According to HSE06 hybrid DFT, Ga replacing Al adjacent to F replacing O in sapphire (Al$_2$O$_3$) (charge 0, spin 1/2, about C1 symmetry, nucleus: O with 3 Al at 1.82 to 1.92 Å and 1 Ga at 1.94 Å, 1.94 Å from the atom with the most spin) (remark: this charge is never the stable one) has a local p-channel spin population (PAW-sphere projection) of 0.067 electrons.